Simulation summary

Formula, Functional, Remark, Result
Si0.68Sr0.32O0.401N0.853 glass, r2SCAN+rVV10, a learned potential made the glass, density 3.528 g/cm³; Young's modulus 119.264 GPa; mean coordination of the cations 4.868; mean bond length 2.141 Å; formation energy -1.819 eV/atom
(SiO2)0.663(P2O5)0.093(TiO2)0.174(La2O3)0.07 glass, r2SCAN+rVV10, a learned potential made the glass, density 3.029 g/cm³; Young's modulus 73.563 GPa; mean coordination of the cations 4.460; mean bond length 1.812 Å; formation energy -3.004 eV/atom
(Al2O3)0.431(SiO2)0.462(La2O3)0.108 glass, r2SCAN+rVV10, a learned potential made the glass, density 3.52 g/cm³
Ga10Ge7As19Se55S9 glass (at.%), a learned potential, -, density 4.141 g/cm³; number density 34.335 atoms/nm³; mean coordination 2.584
(SnO2)0.61(GeO2)0.26(In2O3)0.13 glass, r2SCAN+rVV10, a learned potential made the glass, density 6.120 g/cm³; Young's modulus 104.234 GPa; mean coordination of the cations 5.502; mean bond length 2.038 Å; formation energy -1.737 eV/atom
amorphous Al61Mg17Ge14Si8 oxide, r2SCAN+rVV10, a learned potential made the glass, density 3.33 g/cm³
(ZnO)0.876(In2O3)0.124 glass, r2SCAN+rVV10, a learned potential made the glass, density 5.852 g/cm³; Young's modulus 90.339 GPa; mean coordination of the cations 4.388; mean bond length 2.031 Å; formation energy -1.565 eV/atom
amorphous Al53B39P8 oxide, r2SCAN+rVV10, a learned potential made the glass, density 2.604 g/cm³; Young's modulus 91.636 GPa; mean coordination of the cations 3.965; mean bond length 1.658 Å; formation energy -2.869 eV/atom
Ge14Te50Se36 glass (at.%), r2SCAN+rVV10, a learned potential made the glass; the alloy has partly unmixed, density 5.05 g/cm³
(ZrO2)0.64(HfO2)0.36 glass, r2SCAN+rVV10, a learned potential made the glass, density 6.92 g/cm³
(B2O3)0.481(SiO2)0.519 glass, r2SCAN+rVV10, a learned potential made the glass, density 1.958 g/cm³; Young's modulus 31.007 GPa; mean coordination of the cations 3.347; mean bond length 1.473 Å; formation energy -2.693 eV/atom
Sb47Te20Se33 glass (at.%), r2SCAN+rVV10, a learned potential made the glass, density 5.614 g/cm³; Young's modulus 21.780 GPa; mean coordination 2.607; mean bond length 2.766 Å; formation energy -0.092 eV/atom
Ge44Te32Se24 glass (at.%), r2SCAN+rVV10, a learned potential made the glass, density 5.14 g/cm³
(Ta2O5)0.55(HfO2)0.264(ZrO2)0.186 glass, r2SCAN+rVV10, a learned potential made the glass, density 7.662 g/cm³; Young's modulus 101.884 GPa; mean coordination of the cations 5.843; mean bond length 2.009 Å; formation energy -3.201 eV/atom
As29Te71 glass (at.%), r2SCAN+rVV10, a learned potential made the glass, density 5.49 g/cm³
Ge17As28Se55 glass (at.%), r2SCAN+rVV10, a learned potential made the glass, density 4.346 g/cm³; Young's modulus 17.041 GPa; mean coordination 2.620; mean bond length 2.417 Å; formation energy -0.103 eV/atom
amorphous Al37Ta32Si31 oxide, a learned potential, -, density 4.054 g/cm³; number density 67.136 atoms/nm³; mean coordination of the cations 4.446
Si0.57Mg0.43O1.01N0.373 glass, r2SCAN+rVV10, a learned potential made the glass, density 2.874 g/cm³; Young's modulus 128.678 GPa; mean coordination of the cations 4.363; mean bond length 1.863 Å; formation energy -2.447 eV/atom
Ge29Si21Te27Se23 glass (at.%), r2SCAN+rVV10, a learned potential made the glass, density 4.503 g/cm³; Young's modulus 27.729 GPa; mean coordination 2.990; mean bond length 2.499 Å; formation energy -0.059 eV/atom
(Bi2O3)0.414(PbO)0.438(Al2O3)0.148 glass, r2SCAN+rVV10, a learned potential made the glass, density 7.70 g/cm³
(Al2O3)0.681(HfO2)0.276(Ta2O5)0.043 glass, r2SCAN+rVV10, a learned potential made the glass, density 4.94 g/cm³
(ZnO)0.622(SiO2)0.267(In2O3)0.067(Ga2O3)0.044 glass, r2SCAN+rVV10, a learned potential made the glass, density 4.80 g/cm³
amorphous HfO2-BaO-Al2O3 (molar ratio 70.2:23.4:6.4), r2SCAN+rVV10, a learned potential made the glass, density 7.493 g/cm³; Young's modulus 92.535 GPa; mean coordination of the cations 6.142; mean bond length 2.260 Å; formation energy -3.593 eV/atom
Ga17Sb23Se60 glass (at.%), r2SCAN+rVV10, a learned potential made the glass, density 5.00 g/cm³
(ZrO2)0.715(Y2O3)0.212(TiO2)0.073 glass, r2SCAN+rVV10, a learned potential made the glass, density 5.33 g/cm³
(SiO2)0.883(Al2O3)0.117 glass, r2SCAN+rVV10, a learned potential made the glass, density 2.32 g/cm³
amorphous Ge42As27Se31, r2SCAN+rVV10, a learned potential made the glass, density 4.84 g/cm³
amorphous Si83Zn17 oxide, r2SCAN+rVV10, a learned potential made the glass; the cells have voids, density 2.53 g/cm³
Co49Fe24Zr15Si12 glass (at.%), DFT (r2SCAN), a learned potential made the glass, density 7.64 g/cm³
Si0.6Al0.4O0.976N0.549 glass, r2SCAN+rVV10, a learned potential made the glass, density 2.828 g/cm³; Young's modulus 147.565 GPa; mean coordination of the cations 4.171; mean bond length 1.747 Å; formation energy -2.285 eV/atom
Co78B9P13 glass (at.%), DFT (r2SCAN), a learned potential made the glass, density 8.115 g/cm³; mean coordination 11.88; mean bond length 2.441 Å; formation energy -0.044 eV/atom
As11Se89 glass (at.%), r2SCAN+rVV10, a learned potential made the glass, density 4.228 g/cm³; Young's modulus 12.655 GPa; mean coordination 2.106; mean bond length 2.377 Å; formation energy 0.060 eV/atom